Simulation summary

- tetragonal Sc4TcTl3 (space group P4/mmm, tetragonal): r2SCAN ρ × λ (worst axis) 23.6 ×10⁻¹⁶ Ω m²
- orthorhombic ScTi2Ni4Ge4 (space group Immm, orthorhombic): r2SCAN D(EF) 0.65 per eV per atom